pristine Ta(110), surface Ta atom (bonded to 10 Ta, and to Si of the adsorbate; 0.1 Å above the adsorbate-free surface's top heavy atom) beside the adsorbed product of the step SiH3* → SiH2* + H* (earlier: SiH4 dissociates at its bond to H), coverage 0.81 per nm² | r2SCAN on r2SCAN+rVV10 geometries (remark: the product may have lower forms) | net Bader charge of the tantalum atom in the ground state: 0.15 e | Bader charge on Ta in the core-hole state, including the charge of the hole: -0.59 e